Simulation summary

| compound | space group | system | theory | remark | ¹³⁹La isotropic hyperfine coupling constant [MHz] | ¹³⁹La dipolar hyperfine term A_dip (A∥ = A_iso + 2A_dip) [MHz] |
|---|---|---|---|---|---|---|
| hexagonal La₂O₃ | - | Cr atom occupying a La lattice site (Cr_{La}), charge 0, spin 3/2, about Cs symmetry, nucleus: La with 7 O at 2.34 to 2.74 Å, 3.38 Å from the atom with the most spin, mean of 3 alike | r2SCAN on HSE06 geometries | hardly checked against measurements for such a metal; the isotropic part lacks core polarization | 10.6 | 0.59 |
| α-Al₂O₃ | - | Ga–La complex (Ga_{Al}–La_{Al}), charge -1, spin 1/2, about C1 symmetry, nucleus: La with 10 O at 2.13 to 3.04 Å, part of the defect, 3.31 Å from the atom with the most spin | HSE06 | this charge is never the stable one; the isotropic part lacks core polarization | 12.3 | 0.64 |
| HfZrO₄ | Pc | La–Y complex (La_{Hf}–Y_{Hf}), polar orthorhombic phase, Hf and Zr in alternate (001) planes, charge -1, spin 1/2, about C1 symmetry, nucleus: La with 8 O at 2.29 to 2.98 Å, part of the defect, 2.29 Å from the atom with the most spin | r2SCAN on HSE06 geometries | this charge is never the stable one; the isotropic part lacks core polarization | 142 | 55.5 |